DFT results

compound & symmetry & case & functional & remark & result \\
\hline
HfTiSe$_2$Te$_2$ & P3m1 & Sn$_{Ti}$ center, sublattice concentration 1/4 & PBE+D3(BJ) & - & DOS near E$_F$ (about ±0.4 eV) 0.341 states/eV per atom \\
Ba2FeNbO6 & P4/mmm & N substituting for O (next to 2 Nb), 8.33% N & DFT (r2SCAN) & - & DOS near E$_F$ (about ±0.4 eV) 0.099 states/eV per atom; spin polarisation in the vicinity of the Fermi level 59.95 %; net μ$_{spin}$ per cell 8.982 Bohr magnetons; maximum spin magnetic moment on a single atom 3.802 Bohr magnetons \\
CoCuSi$_2$ & Pmc2$_1$ & Pt$_{Co}$ center, doped with 12.5% platinum & DFT (r2SCAN) & - & DOS near E$_F$ (about ±0.4 eV) 0.299 states/eV per atom \\
TaWS$_2$Se$_2$ & P$\bar{6}$m2 & neutral V$_{Ta}$ center, 24-atom simulation cell & DFT-PBEsol & doubtful & DOS near E$_F$ (about ±0.4 eV) 0.219 states/eV per atom \\
Zr2Ti3N5 & I4/mmm & C substituting for N (next to 1 Ti and 5 Zr), 20% C & DFT (LDA) & - & DOS near E$_F$ (about ±0.4 eV) 0.397 states/eV per atom \\
TiHfCN & R3m & - & DFT (LDA) & - & DOS near E$_F$ (about ±0.4 eV) 0.291 states/eV per atom \\
In$_3$GaBr$_3$ & Pm$\bar{3}$m & Sn$_{Ga}$ center, sublattice concentration 1/4 & AM05 & doubtful & DOS near E$_F$ (about ±0.4 eV) 0.275 states/eV per atom \\
InGa$_2$SbBi$_2$ & P3m1 & - & LAK & - & DOS near E$_F$ (about ±0.4 eV) 0.074 states/eV per atom \\
TiNbCo$_4$ & F$\bar{4}$3m & - & DFT-PBE & - & DOS near E$_F$ (about ±0.4 eV) 1.457 states/eV per atom; spin polarisation in the vicinity of the Fermi level -7.82 %; maximum spin magnetic moment on a single atom 0.328 Bohr magnetons \\
ScNbB2 & Pmn21 & neutral Sc vacancy, 32-atom cell & DFT (r2SCAN) & - & DOS near E$_F$ (about ±0.4 eV) 0.496 states/eV per atom \\
ScOs$_2$ & P6$_3$/mmc & Zr$_{Sc}$ center, doped with 25% zirconium & TPSS & - & DOS near E$_F$ (about ±0.4 eV) 0.902 states/eV per atom \\
nickeline (NiAs) & P63/mmc & (11-20) surface, 7.3 Å film & revPBE+SOC & - & DOS near E$_F$ (about ±0.4 eV) 0.630 states/eV per atom \\
ordered Hf$_{0.25}$Zr$_{0.75}$C & Cmmm & - & DFT-PBEsol & - & DOS near E$_F$ (about ±0.4 eV) 0.163 states/eV per atom \\
Au$_2$SiP$_2$ & Cmcm & - & DFT-PBE & - & DOS near E$_F$ (about ±0.4 eV) 0.339 states/eV per atom \\
Nb$_2$W$_2$S$_7$Se & P3m1 & - & DFT (LDA) & doubtful: the average over energy may be far from the value at the Fermi level itself, and can even change the other way & DOS near E$_F$ (about ±0.4 eV) 0.365 states/eV per atom \\
aurostibite (AuSb$_2$) & - & Sn$_{Sb}$ center, doped with 12.5% tin & r2SCAN+rVV10 & - & DOS near E$_F$ (about ±0.4 eV) 0.382 states/eV per atom \\
CSi$_5$ & C2/m & - & GFN1-xTB (tight binding) & - & DOS near E$_F$ (about ±0.4 eV) 0.140 states/eV per atom \\
TiMo$_3$CN$_3$ & P3m1 & - & DFT-PBE & - & DOS near E$_F$ (about ±0.4 eV) 0.332 states/eV per atom \\
Si$_4$GeC$_3$ & P$\bar{4}$3m & neutral Ge$_{Si}$ center, 32-atom simulation cell & DFT-PBEsol & doubtful & DOS near E$_F$ (about ±0.4 eV) 0.116 states/eV per atom \\
AuCuSn2 & P3m1 & neutral Cu-on-Sn antisite (site 4 of 6), 36-atom cell & r2SCAN+D3(BJ)-ATM & - & DOS near E$_F$ (about ±0.4 eV) 0.330 states/eV per atom \\
Be$_{12}$Ta & C2/m & neutral V$_{Be}$ center (12-fold site), 26-atom simulation cell & DFT-PBEsol & - & DOS near E$_F$ (about ±0.4 eV) 0.194 states/eV per atom \\
TiVGe4 & F222 & neutral Ti vacancy, 36-atom cell & AM05 & - & DOS near E$_F$ (about ±0.4 eV) 0.468 states/eV per atom \\
Si2CGe & P3m1 & Ga substituting for Si (next to 4 C), 6.25% Ga & PBE+D3(BJ) & doubtful & DOS near E$_F$ (about ±0.4 eV) 0.115 states/eV per atom \\
Hf$_2$ReIr & Fm$\bar{3}$m & neutral Ir$_{Re}$ center, 32-atom simulation cell & DFT-PBEsol & doubtful & DOS near E$_F$ (about ±0.4 eV) 0.356 states/eV per atom \\